DFT results

## IrAl(110)/O-terminated α-quartz SiO$_2$(0001) coincidence interface with Ti substituted on Ir sites, solute occupying the most open Ir site, one per 1.27 nm², surface cells matched 10:6, rotated by 0°, SiO$_2$ strained 1.4% and -0.6%
DFT-r2SCAN results
remark: not checked against measurements; an idealized interface, with no sites tried inside the SiO2; the partner has distorted; the host has moments that may be an artifact
solute segregation energy, referenced to a substitutional site in bulk IrAl (negative values favour segregation): -4.44 eV

## Ir-substituting Mo at the [001] symmetric tilt Σ5 (310) grain boundary in CsCl-type IrAl, A = 0.85 nm² per solute
DFT-r2SCAN results
remark: not checked against measurements
solute segregation energy to the energetically preferred site from a substitutional site in bulk IrAl (negative if bound): -0.03 eV